Computed values

reaction RuO(cymene)* → Ru(cymene)* + O* on Ru(10-11), cymene: p-cymene; RPBE//rev-vdW-DF2 (remark: an adsorbate's ring lies on the surface, and has nearly left its metal); activation barrier relative to the adsorbed reactant: 0.35 eV